Calculated properties

Crystal  System  Functional  Remark  Initial-state O 1s core-level shift (CLS) from the mean O binding energy in the defect-free film [eV]  Initial-state O 1s core-level binding energy shift relative to the same atom in the defect-free structure [eV]
low-density a-InGaZnO₄ (ρ = 5.24 g/cm³)  O atom (neighbours Ga at 1.79 Å (which has 4 O), Ga at 1.79 Å (4 O); 2.98 Å from the defect) at an O vacancy (charge +2; the missing O was bonded to 2 In and 2 Zn; nearest metals Zn at 2.3 Å, Zn at 3.1 Å, In at 3.1 Å and In at 3.2 Å)  r2SCAN  not checked against measurements; a learned potential made the glass; without the cell's charged background, about 0.2 eV higher per unit of positive charge; with the core hole its sign may differ  -0.71  -0.94